Computed values

Compound; Symmetry; Functional; Remark; Enthalpy of formation [eV/atom]
BiSc5Te4; #71; SevenNet-l3i5 (machine-learned potential); -; -1.07
Ta2WVS8; Pmm2; SOGGA; doubtful: it includes the strain energy of another functional's geometry; -1.00
AuNi2Zr2; #127; PET-OMat-S (machine-learned potential); -; -0.58
ZrHfSe4I4; #1; r2SCAN+D3(BJ); -; -1.16
AuCu7; #187; BEEF-vdW; doubtful: it includes the strain energy of another functional's geometry; 0.03
Tl3AlAu4Ti4; #215; vdW-DF-cx; doubtful: it includes the strain energy of another functional's geometry; -0.16
Ni8Pt2Fe; #12; HSE; doubtful: it includes the strain energy of another functional's geometry; -0.18
HgCu2SiS4; #121; SCAN; doubtful: it includes the strain energy of another functional's geometry; -0.51